Calculated properties

S-doped GaN (P63mc, 1.39% of N sites substituted, 6.1×10²⁰ cm⁻³), periodic array of neutral dopants, at the undoped r2SCAN lattice, no spin-orbit coupling; TASK on r2SCAN geometries (remark: the same calculation in HSE06 missed its lab check); calculated electron-induced band gap change in the pristine host (jellium model, equal carrier density) -0.024 eV; increase in the absorption threshold energy on adding the same number of electrons to the undoped host in jellium 1.050 eV; optical effective mass for the same electron doping modelled by a uniform neutralising background instead of dopants 0.362 m0; unscreened plasma frequency of the undoped host with the same number of electrons in a jellium background 1.53 eV
amorphous HfO<sub>2</sub> with 6.7 OH/nm², reaction O-H* + Ru(EtCp)2 → O-Ru(EtCp)* + EtCpH (Ru(EtCp)2 = bis(ethylcyclopentadienyl)ruthenium) at a full inhibitor layer of butanethiol (bound by BuSH + OH* → C4H9S* + H2O; 3.3 per nm²), less one molecule per cell,, 1.19 nm² cell, gas at 10 Pa; transition-state theory on r2SCAN+rVV10 (remark: not checked against measurements; a lower path may exist; one patch of a glass that a learned potential made; the product can fall back, so it assumes a further step that takes 1 s; with estimated vibrations); log10 of the net rate per site in s⁻¹ at 150 °C, ignoring competing reactions -19.2; log10 of the net rate per site in s⁻¹ at 250 °C, ignoring competing reactions -15.1; log10 of the net rate per site in s⁻¹ at 350 °C, ignoring competing reactions -12.4
α-cristobalite SiO<sub>2</sub>(101) slab terminated by 4.9 single Si–OH groups per nm² of surface, etch step (*O)2Si(OH)2 + H2O(g) + NH3(g) → (*O)Si(OH)3 + *OH + NH3(g) (H2O breaking the Si-O back bond, with NH3 as the proton's relay; once the site has reacted with 1 H2O), 1.63 nm² cell; HSE06-D3(BJ)//r2SCAN+rVV10 with a CCSD(T) cluster correction (remark: r2SCAN+rVV10 missed its lab check on barriers; a higher saddle may lie on the way; the saddle covers only a later part of the step); activation energy from the adsorbed state 1.10 eV; transition state energy E<sub>TS</sub> referenced to the free reactants -0.17 eV
unpassivated, adsorbate-free Ge(001) surface, 2×1, reaction Ga(CH3)3(g) → Ga(CH3)2* + CH3* (dissociative adsorption; the two halves go to the two atoms of one dimer) at whichever two nearby dimer atoms give the lowest path (bare Ge and bare Ge), 2.56 nm² cell; r2SCAN+rVV10 (remark: this method missed its lab check on barriers; no saddle was found); activation energy from the start of the reaction path 0.00 eV
amorphous InGaZnO<sub>4</sub> quenched at 270 K/ps, O atom (bonded to 2 In and 1 Ga at 1.81 to 2.09 Å), defect-free, quenched sample 4; r²SCAN (remark: such values missed their lab check; a learned potential made the glass); oxygen-17 quadrupolar coupling C_Q 4.44 MHz; asymmetry η<sub>Q</sub> of the quadrupole coupling tensor 0.42
Cu(cod) adsorbed on Cu(111), cod: 1,5-cyclooctadiene; optB88-vdW//rev-vdW-DF2 (remark: the same calculation in rev-vdW-DF2 missed its lab check); formation energy E<sub>f</sub> with respect to solid copper and gaseous CH<sub>4</sub> and H<sub>2</sub> 7.27 eV
Ru(CH3CH)Cp(CO)2 adsorbed on Ru(10-11); rev-vdW-DF2 (remark: this method missed its lab check; some starts fell apart, so it may be short-lived); E<sub>f</sub> (vs. Ru(s), CH<sub>4</sub>(g), H<sub>2</sub>O(g), H<sub>2</sub>(g)) 7.18 eV
amorphous hydrogenated silicon carbonitride (a-SiCN:H) containing 21 at.% hydrogen (Si<sub>46</sub>N<sub>32</sub>C<sub>26</sub>H<sub>28</sub> model), one CO molecule, at one cell's bottleneck, in a ring of 9 Si, 4 C and 5 N atoms, centred 1.4 Å from the nearest atom of the undisturbed glass, closest contact O to H 1.93 Å; rev-vdW-DF2 on r2SCAN+rVV10 geometries (remark: not checked against measurements; the glass is a bond-switching model; for the intact gas, which may also react with the glass); permeation energy barrier ΔE<sub>perm</sub> (top of the easiest pathway through the glass, with the free gas as zero) 2.27 eV; activation energy for diffusion, from the most stable site to the top of the easiest path through the glass 2.08 eV
silicon, cobalt interstitial defect complexed with substitutional carbon, charge 0, spin 1/2, about C2v symmetry, nucleus: Si with 4 Si at 2.36 to 2.44 Å, 4.7 Å from the atom with the most spin, mean of 2 alike; r2SCAN on HSE06 geometries; N↑ − N↓ in the atom's Voronoi cell -0.002 electrons
alpha-Al2O3 (space group R-3c), La on Al's site, charge +1, spin 1/2, about C1 symmetry, nucleus: Al with 6 O at 1.78 to 2.22 Å, 2.22 Å from the atom with the most spin; HSE06; ²⁷Al C<sub>Q</sub> -7.95 MHz; asymmetry of the EFG tensor 0.74; N↑ − N↓ in the atom's Voronoi cell -0.006 electrons; net s-electron spin within the atom's projector augmented-wave sphere -0.002 electrons; p-orbital spin population in the atom's PAW sphere -0.004 electrons; integrated d spin density inside the atomic PAW sphere -0.001 electrons
Mo (110), bare, MoO2Cl2 adsorbed on a full inhibitor layer of methanesulfonic acid (bound by MeSO3H → CH3SO3* + ½ H2; 5.9 per nm²), less one molecule per cell,, 1.54 nm² cell; optB88-vdW//r2SCAN+rVV10 (remark: not checked against measurements; the reference layer relaxed to a lower form); E<sub>ads</sub> of the molecule (negative = bound) -1.32 eV
CH<sub>3</sub>CH(CH<sub>3</sub>)CH(CH<sub>3</sub>)CH<sub>3</sub>_ads → CH<sub>3</sub>CH(CH<sub>3</sub>)C(CH<sub>3</sub>)CH<sub>3</sub>_ads + H_ads on aluminum-terminated RuAl(100); rev-vdW-DF2 (remark: this method missed its lab check); forward activation barrier from the adsorbed reactant 1.71 eV; transition-state energy relative to the gas-phase reactant 1.20 eV